Simulation summary

Within LDA, Se on the Nb site (Se_Nb) in fergusonite yttrium niobate (1 in 4) (remark: doubtful: it includes the strain energy of another functional's geometry) is found to have a substitution energy of 8.7 eV.
Within LAK, ZrTl2Br6 (No. 12) is found to have a theoretical smallest direct gap of 3.155 eV.
Al4Pt2WTi (No. 25) was studied in PBEsol, where its density of states within about 0.4 eV of the Fermi level equals 0.555 states/eV per atom.
Within LDA, the (010) surface of Al2AsSb (R-3m) (9.5 Å film) is found to have a work function of 4.5 eV.
Within AM05, O on the N site (O_N) (next to 3 Ta and 3 Ti) in Al2TaTi3N2 (No. 156) (1 in 8) is found to have a density of states within about 0.4 eV of the Fermi level of 0.458 states/eV per atom.
A neutral Sc-on-Cu antisite (Sc_Cu) (site 3 of 3) in Cu9Sc2Ca (No. 12) (36-atom cell) was studied in r2SCAN, where its mean outward shift of the defect site's first shell of neighbours equals 0.083 Å and its largest shift of a host atom equals 0.190 Å.
Bi substituting for Co in Heusler Co2MnGa (Fm-3m) (1 in 16) was studied in BLYP, where its density of states within about 0.4 eV of the Fermi level equals 0.624 states/eV per atom, its spin polarisation near the Fermi level equals 33.62 %, its net spin moment of the cell equals 36.64 μB and its largest spin moment on one atom equals 2.889 μB.
Mg on the Cu site (Mg_Cu) in ZnCu2GeS3Te (No. 8) (1 in 8) was studied in r2SCAN, where its theoretical widest gap near the Fermi level equals 0.247 eV and its theoretical gap between filled and empty levels equals 0.000 eV.
Ni on the Co site (Ni_Co) in ThCr2Si2-type Co2LaP2 (25% Ni) was studied in r2SCAN+rVV10, where its density of states within about 0.4 eV of the Fermi level equals 0.551 states/eV per atom, its net spin moment of the cell equals 3.12 μB and its largest spin moment on one atom equals 0.933 μB.
The (001) surface plane of MnSb2 (manganese diantimonide) (No. 205) (12.9 Å film) was studied in HSE06, where its theoretical band gap equals 0.0 eV.
Ge on the Si site (Ge_Si) (next to 1 Ni, 1 Si and 7 Zr) in NiZr3Si3 (No. 12) (8.33% Ge) was studied in vdW-DF-cx, where its density of states within about 0.4 eV of the Fermi level equals 0.503 states/eV per atom.
A neutral Rh vacancy (next to 2 Ga, 8 Rh and 2 V) in VRh6Ga (P4/mmm) (32-atom cell) was studied in optB88-vdW, where its density of states within about 0.4 eV of the Fermi level equals 0.944 states/eV per atom.
beta-Mn-type Al2Mo3C was studied in LDA (remark: doubtful: it includes the strain energy of another functional's geometry), where its formation energy equals -0.2 eV/atom.
A neutral vacancy on the Ti sublattice (V_Ti) in CoTiGe2 (No. 129) (32-atom cell, from the pure elements) was studied in r2SCAN+SOC (remark: doubtful: it includes the strain energy of another functional's geometry), where its formation energy equals 2.9 eV.
A neutral vacancy on the C sublattice (V_C) (9-fold site) in CoZrC (No. 189) (27-atom cell) was studied in BEEF-vdW, where its density of states within about 0.4 eV of the Fermi level equals 0.530 states/eV per atom, its spin polarisation near the Fermi level equals 4.48 %, its net spin moment of the cell equals 5.089 μB and its largest spin moment on one atom equals 0.941 μB.
Sc substituting for Y (next to 2 Cu, 3 S and 1 Se) in Y4CuSeS2 (P2/m) (1 in 16) was studied in r2SCAN+SOC, where its density of states within about 0.4 eV of the Fermi level equals 0.505 states/eV per atom.
Within r2SCAN+SOC, Pb on the Pt site (Pb_Pt) in Pt2Nb (No. 71) (1 in 18) is found to have a density of states within about 0.4 eV of the Fermi level of 0.509 states/eV per atom.
Within LDA, AlHf4P (100) (No. 97) (13.1 Å film) is found to have a work function of 3.0 eV.
FeRu3P4 (C2) was studied in r2SCAN, where its formation energy equals -0.3 eV/atom.
Within PBEsol, Hf4C3Sb (No. 194) (remark: doubtful) is found to have a density of states within about 0.4 eV of the Fermi level of 0.330 states/eV per atom.
Within r2SCAN, AlAg7 (100) (No. 139) (10.1 Å film) is found to have a theoretical band gap of 0.0 eV.
Within r2SCAN, Nb3Te4 (No. 176) is found to have a density of states within about 0.4 eV of the Fermi level of 0.416 states/eV per atom.
Within SevenNet-l3i5 (machine-learned potential), Y3Cu4Zn2 (C2/m) is found to have a lowest optical phonon at the zone centre (negative if imaginary) of 44.62 cm⁻¹.
Experiment gives GeTeSe (β) a density of 5.2 g/cm³ (phase obtained by shock compression). GeTeSe (P21/c) was studied in rev-vdW-DF2, where its density equals 5.138 g/cm³, its mean distance to the nearest neighbour equals 2.488 Å, its lattice constant a equals 7.155 Å, its lattice constant b equals 7.867 Å, its lattice constant c equals 6.914 Å and its β of the conventional cell equals 112.0 °.
Within PBEsol, the (11-20) surface of Na4CdAs2 (R-3m) (10.2 Å film) is found to have a surface energy of 0.4 J/m2.
Within PBEsol, Br on the Se site (Br_Se) in Zn2CdSSe2 (No. 119) (1 in 10) is found to have a substitution energy of 1.0 eV.
Au4La (001) (No. 139) (4.8 Å film) was studied in HSE06, where its theoretical band gap equals 0.0 eV.
A neutral interstitial N atom (N_i) in Al (aluminum) (27-atom cell, from the pure elements) was studied in MACE-MPA-0 (machine-learned potential), where its formation energy equals -1.1 eV.
CuYSTe (010) (No. 14) (3.7 Å film) was studied in r2SCAN, where its surface energy equals 0.6 J/m2.
Cl substituting for F (6-fold site) in K2ZnF4 (I4/mmm) (1 in 20) was studied in r2SCAN+D3(BJ)-ATM, where its substitution energy equals 2.6 eV.
Within PBEsol+DMFT, NiSrGeN (No. 129) is found to have a theoretical band gap of 0.0 eV.
Within LDA, a neutral vacancy on the Al sublattice (V_Al) (next to 6 Al, 2 Cu and 2 Ir) in Al6CuIrTi (No. 99) (36-atom cell, from the pure elements) is found to have a formation energy of 1.4 eV.